We ran r2SCAN meta-GGA on trigonal Np2CdK3O9 (P-3m1) and found that its nearest neighbours (Np–O) is 1.96 Å, its nearest neighbours (Cd–O) is 2.28 Å and its nearest neighbours (K–O) is 2.96 Å.
When orthorhombic Sn2Na3Cl7 (Cmc2_1) is calculated with r2SCAN+rVV10, the nearest neighbours (Sn–Cl) is 2.65 Å and the nearest neighbours (Na–Cl) is 2.68 Å.